DFT results

beta-Si3N4, carbon at the nitrogen position adjacent to oxygen in an interstitial position, charge +1, Cs symmetry, local vibrational mode: the 2nd highest of 2, in a phonon gap by DFT (r2SCAN) (remark: its lab check passed, but had no case like this) -> ¹²C→¹³C isotope shift of the harmonic frequency for the defect's C atom -8.6 cm-1, Δω_harm (¹⁶O → ¹⁸O at the defect O) -14.9 cm-1, harmonic frequency shift on substituting ³⁰Si for ²⁸Si at a neighboring site 1.63 Å from the defect O atom -8.2 cm-1
diamond cubic Si, hydrogen in an interstitial position, charge +1, D3d symmetry, local vibrational mode: the only one, an asymmetric Si-H-Si stretch by DFT (r2SCAN) (remark: rough, as the stretch pulls hard on its neighbours) -> H→D isotope shift of the defect's harmonic vibrational frequency -611.1 cm-1, H/D wavenumber ratio in the harmonic approximation on deuteration of the defect 1.406
4H-SiC (P63mc), P on Si's site next to interstitial N, 4H polytype, charge 0, Cs symmetry, local vibrational mode: the highest of 3, an asymmetric C-N-P stretch by DFT (r2SCAN) -> harmonic wavenumber shift Δν for ¹⁵N-for-¹⁴N substitution at the defect's nitrogen atom -31.7 cm-1, ¹²C→¹³C isotope shift of the harmonic frequency for one C atom 1.42 Å from the defect's N -11.6 cm-1
monoclinic HfO2 (P2_1/c), silicon at the hafnium position adjacent to silicon at the hafnium position, charge 0, C1 symmetry, local vibrational mode: the 2nd highest of 2, mainly a stretch of O-Si by DFT (r2SCAN) (remark: its lab check passed, but had no case like this; may lie within the host's longitudinal optical band) -> harmonic frequency shift Δω of the defect with a ³⁰Si–³⁰Si pair relative to ²⁸Si–²⁸Si -8.3 cm-1, change in harmonic vibrational frequency on ¹⁸O labelling of one ¹⁶O lying 1.66 Å from the Si of the defect -21.0 cm-1